First-principles data

## Zr3Zn (space group Cmcm)
DFT-PBEsol results
ΔEf: -0.08 eV per atom

## Pb4SrS5 (space group Immm)
DFT-PBEsol results
ΔEf: -0.89 eV per atom

## WY2N4 (space group Fddd)
PET-MAD-S 1.6+D3(BJ) (machine-learned potential) results
ΔEf: -1.52 eV per atom

## V3Mo2 (space group I4/mmm)
DFT-r2SCAN results
ΔEf: -0.11 eV per atom

## ZnSbTe (space group Pmn21)
DFT-r2SCAN results
ΔEf: -0.04 eV per atom

## Cd3Mg2SSe4 (space group R3m)
DFT-PBEsol results
ΔEf: -0.84 eV per atom

## Hg3Cd3Se5Te (space group P3m1)
PBEsol+D3 results
ΔEf: -0.33 eV per atom

## BaSrPtZn (space group R3m)
DFT-HSE06 results
ΔEf: -0.62 eV per atom